First-principles data

Within r²SCAN, the (100) face of skutterudite EuFe4P12 (EuP4-terminated, with 4 P beneath and, on the other side, terminated by 4 P, with 4 Fe beneath) is found to have a mean surface energy of 1.37 J/m² and a mean tensile surface stress averaged over directions of -0.1 N/m. the SnCr<sub>8</sub>Cu<sub>3</sub>S<sub>16</sub>(10-11) surface (R3m, #160) (top layer S (out of 3 S), then S, Cu and 2 Cr and, on the other side, top layer Cr, then 2 S (out of 3 S) and Cr) was studied in r²SCAN, where its mean surface energy equals 0.75 J/m² and its mean tensile surface stress averaged over directions equals 0.0 N/m.